HSE06 + spin-orbit coupling predicts that n-type carriers in TeSe3O (P1) has a Seebeck coefficient at 600 K (doping 1e+18 per cm³) of -685 μV/K, a Seebeck coefficient at 600 K (doping 1e+19 per cm³) of -487 μV/K, a Seebeck coefficient at 600 K (doping 1e+20 per cm³) of -292 μV/K and a Seebeck coefficient at 600 K (doping 1e+21 per cm³) of -113 μV/K. HSE06 + spin-orbit coupling predicts that n-type carriers in tribarium tungstate (Ba3WO6) (C2/m) has a highest power factor over relaxation time (with a coefficient of at least 100 microvolt per K, 300 K) of 5.0 ×10¹⁰ W/(m K² s). r2SCAN+U predicts that iron(III) arsenate (FeAsO4) (P-1) (T = 300 K) has a cubic forces at classical thermal displacements percent of harmonic of 16, a four phonon percent of heat carrying phonons scattering of 9 and a tunnelling percent of conductivity of 3. r2SCAN+rVV10 predicts that RbKS (Pnma) has a rms displacement along one axis at 298 K (Rb) of 0.166 Å, a rms displacement along one axis at 298 K (K) of 0.152 Å and a rms displacement along one axis at 298 K (S) of 0.142 Å. r²SCAN gives ZnRu2O6 (P321) (T = 600 K) a frequency below which heat is carried in 100 nm grains (50%) of 79 cm-1 and a frequency below which heat is carried in 100 nm grains (90%) of 239 cm-1. r²SCAN predicts that Nd5Ir2 (C2/c) has an electron phonon coupling lambda of 0.76, a three lowest branches share of lambda of 22 %, a superconducting temperature without 4f moments of 2.5 K, a superconducting temperature anisotropic without 4f moments of 2.5 K, a superconducting temperature by McMillan's formula without 4f moments of 2.7 K and a superconducting temperature by Allen and Dynes formula without 4f moments of 2.8 K. r²SCAN gives Sr2YGaS5 (Cmc21) (T = 300 K) a median speed (heat carriers along the worst direction) of 2.0 km/s and a median lifetime (heat carriers along the worst direction) of 17 ps. r²SCAN predicts that ZnAlPSe (R3m) (T = 300 K) has a frequency below which heat is carried in 100 nm grains (50%) of 98 cm-1 and a frequency below which heat is carried in 100 nm grains (90%) of 230 cm-1. HSE06 + spin-orbit coupling gives n-type carriers in Ba2Ag2ZnO2Se2 (Cmce) a Seebeck coefficient at 900 K (doping 1e+18 per cm³) of -468 μV/K, a Seebeck coefficient at 900 K (doping 1e+19 per cm³) of -274 μV/K and a Seebeck coefficient at 900 K (doping 1e+20 per cm³) of -109 μV/K. HSE06 + spin-orbit coupling predicts that n-type carriers in CsLiF2 (C2/c) has a Seebeck coefficient at 300 K (doping 1e+18 per cm³) of -403 μV/K, a Seebeck coefficient at 300 K (doping 1e+19 per cm³) of -212 μV/K and a Seebeck coefficient at 300 K (doping 1e+20 per cm³) of -67 μV/K. r²SCAN predicts that Sc3RhO6 (R-3) has a volume of 12 Å³ per atom. PBEsol + spin-orbit coupling predicts that thorium monosilicide (ThSi) (Pnma) has an electron phonon coupling lambda of 0.44, a three lowest branches share of lambda of 20 %, a superconducting temperature of 0.49 K, a superconducting temperature anisotropic of 0.62 K, a superconducting temperature by McMillan's formula of 0.61 K and a superconducting temperature by Allen and Dynes formula of 0.62 K.